regular Si atom (as a self-trapping site) near the interface of nitrided SiO2 on Si(001), site in the amorphous SiO₂ film, 2.8 Å off interface 1, bonds to 2 nitrogen and 2 oxygen
functional: HSE06 hybrid DFT
remark: one site in one model; shallow levels aren't counted
stable charge across the gap of Si: 0.00 e